compound	space group	theory	average volume per atom [Å³/atom]
InScO3 (indium scandium oxide)	R3m	SevenNet-0+D3(BJ) (machine-learned potential)	13.0